Computed values

Q: What does PBEsol on HSE06 geometries give for vanadium substituting for silicon in sinoite (Si2N2O) (charge 0, spin 1/2, about C1 symmetry, nucleus: V with 1 O at 1.75 Å and 3 N at 1.84 to 1.85 Å, part of the defect and with the most spin) (remark: transition-metal guests' couplings missed their lab check; the orbital term is left out, and may be large)?
A: The ⁵¹V anisotropic hyperfine coupling constant b (A_∥ = A_iso + 2b) is -85.5 MHz.